Formula & Symmetry & Case & Theory & Remark & Result \\
\hline
CuHfSc$_{2}$(110) & P4/mmm & 4.4 Å thick layer & LDA & - & density of states within about 0.2 eV of the Fermi level 1.138 states/eV per atom \\
GaVHf(100) & P4/nmm & 7.4 Å thick layer & HSE06 & - & density of states within about 0.2 eV of the Fermi level 0.780 states/eV per atom \\
Hf2TaNi & P4/mmm & - & HSE06 & - & density of states within about 0.2 eV of the Fermi level 0.530 states/eV per atom; mean Fermi velocity 3.623 10⁵ m/s \\
AlZnNi$_{4}$Zr$_{2}$(10$\bar{1}$0) & P$\bar{3}$m1 & 10.5 Å thick layer & PBEsol & - & density of states within about 0.2 eV of the Fermi level 0.638 states/eV per atom \\
Mo$_{3}$W$_{2}$Nb$_{4}$(11$\bar{2}$0) & P$\bar{3}$m1 & 4.5 Å thick layer & PBEsol & - & density of states within about 0.2 eV of the Fermi level 1.408 states/eV per atom \\
CuHf$_{3}$C(110) & Cmcm & 12.6 Å thick layer & r²SCAN+SOC & - & density of states within about 0.2 eV of the Fermi level 0.573 states/eV per atom \\
half-Heusler BiPdYb & - & - & HSE06 & - & density of states within about 0.2 eV of the Fermi level 0.691 states/eV per atom; mean Fermi velocity 4.785 10⁵ m/s \\
NiHf$_{2}$Si$_{2}$ & C2/m & - & PBEsol & - & density of states within about 0.2 eV of the Fermi level 0.543 states/eV per atom; shear modulus (Hill average) 90.92 GPa; Young's modulus (Hill average) 232.7 GPa; Poisson's ratio (Hill average) 0.280; longitudinal speed of sound in a polycrystal 5.382 km/s; transverse speed of sound in a polycrystal 2.975 km/s \\
Hf2ZrRhAu2Al3 & Amm2 & (010) surface, 11.6 Å film & r²SCAN+SOC & - & density of states within about 0.2 eV of the Fermi level 0.494 states/eV per atom \\
Zn$_{5}$ScMg$_{4}$ & P4/mmm & - & GAM & doubtful & density of states within about 0.2 eV of the Fermi level 0.421 states/eV per atom \\
NaO$_{3}$(100) & Imm2 & 9.3 Å thick layer & PBEsol & doubtful: the cells may differ in a second way, such as a distortion that only some of them made, so their differences needn't come from the stated change & density of states within about 0.2 eV of the Fermi level 0.446 states/eV per atom \\
GaPdMg(100) & Pnma & 8.7 Å thick layer & PBEsol & - & density of states within about 0.2 eV of the Fermi level 0.454 states/eV per atom \\